First-principles data

formula & symmetry & case & experimental value & theory & calculated energy gap [eV] \\
\hline
Rb4AuCl3 & Cmmm & on the lattice of Rb4AuBr3 & - & TPSS & 3.67 \\
antifluorite Mg₂C & - & +2.25% biaxial strain in (110), no Poisson relaxation & - & B3LYP & 2.04 \\
monoclinic Ni₂Ge₃O₈ & C2/m & - & - & LDA+U+SOC & 2.59 \\
hexagonal TaWCN & P6̄m2 & - & - & optB88-vdW & 0.00 \\
FeRhCoSi & F-43m & - & - & r2SCAN & 0.00 \\
orthorhombic LaTaN₂O & Pmc2₁ & - & LaTaN2O (perovskite): optical gap 2.0 eV (powder, 298 K, diffuse reflectance onset) & evGW@r²SCAN & 2.25 \\
monoclinic Na₂SnZrS₄ & P2/m & - & - & HSE06 & 0.25 \\
tetragonal NiAu₂Zn & P4mm & - & - & r²SCAN-L & 0.00 \\